{"formula": "Li3LaAs2(10-10) surface", "sg": "P-3m1, #164", "case": "thickness t = 18.7 Å", "xc": "r2SCAN+D3(BJ)", "surface formation energy [J m⁻²]": 1.39}
{"formula": "SnGeSeTe", "sg": "R3m", "case": "(11-20) surface, 10.5 Å film", "xc": "DFT-LDA", "remark": "doubtful: it includes the strain energy of another functional's geometry", "surface formation energy [J m⁻²]": 0.47}
{"formula": "rutile titanium dioxide(001) surface", "sg": "P42/mnm, #136", "case": "thickness t = 7.4 Å", "measured": "TiO2 (rutile, P42/mnm): mean surface energy = 2.2 J/m² (calorimetry)", "xc": "r2SCAN meta-GGA", "surface formation energy [J m⁻²]": 1.94}
{"formula": "Pt3Au2Cu4(001) surface", "sg": "C2/m, #12", "case": "thickness t = 15.6 Å", "xc": "DFT (PBEsol)", "surface formation energy [J m⁻²]": 2.27}
{"formula": "In2AlSb3", "sg": "Imm2", "case": "(010) surface, 13.6 Å film", "xc": "PET-MAD-S 1.6 (machine-learned potential)", "surface formation energy [J m⁻²]": 0.45}
{"formula": "NpFe2Si2(100) surface", "sg": "I4/mmm, #139", "case": "thickness t = 3.9 Å", "xc": "DFT (PBEsol)", "remark": "doubtful", "surface formation energy [J m⁻²]": 1.85}
{"formula": "Ba2Hf3O8(110) surface", "sg": "C2/m, #12", "case": "thickness t = 17.1 Å", "xc": "SevenNet-0 (machine-learned potential)", "surface formation energy [J m⁻²]": 0.75}
{"formula": "Fe3Co2Ni3(110) surface", "sg": "P4mm, #99", "case": "thickness t = 3.4 Å", "xc": "DFT (PBEsol)", "surface formation energy [J m⁻²]": 2.69}
{"formula": "Sr2GeNAs", "sg": "P21/m", "case": "(010) surface, 5.9 Å film", "xc": "DFT (PBEsol)", "surface formation energy [J m⁻²]": 0.57}
{"formula": "LiAuC2", "sg": "P-6m2", "case": "(11-20) surface, 5.6 Å film", "xc": "DFT-LDA", "remark": "doubtful: it includes the strain energy of another functional's geometry", "surface formation energy [J m⁻²]": 0.43}
{"formula": "L21 MnFe2Ge(110) surface", "case": "thickness t = 6.0 Å", "xc": "DFT (PBEsol)", "remark": "doubtful", "surface formation energy [J m⁻²]": 2.41}
{"formula": "Mg2Sn2GeO8(100) surface", "sg": "C2/m, #12", "case": "thickness t = 10.0 Å", "xc": "r2SCAN+rVV10", "surface formation energy [J m⁻²]": 1.00}
{"formula": "Ta3Ru4Al(110) surface", "sg": "P4/mmm, #123", "case": "thickness t = 8.6 Å", "xc": "HSE06 hybrid DFT", "remark": "doubtful: it includes the strain energy of another functional's geometry", "surface formation energy [J m⁻²]": 2.52}
{"formula": "UOs2(10-10) surface", "sg": "P63/mmc, #194", "case": "thickness t = 9.3 Å", "xc": "r2SCAN meta-GGA", "surface formation energy [J m⁻²]": 2.66}
{"formula": "K2NaCrH6(110) surface", "sg": "Fm-3m, #225", "case": "thickness t = 11.4 Å", "xc": "MACE-MPA-0+D3(BJ) (machine-learned potential)", "surface formation energy [J m⁻²]": 0.72}
{"formula": "Zr2TiO6(001) surface", "sg": "P42/mnm, #136", "case": "thickness t = 14.1 Å", "xc": "HISS", "remark": "doubtful: it includes the strain energy of another functional's geometry", "surface formation energy [J m⁻²]": 2.20}